Simulation summary

With DFT (PBEsol), we obtain for RhPt3Sb8 [#148] a formation energy from the elements of -0.48 eV per atom.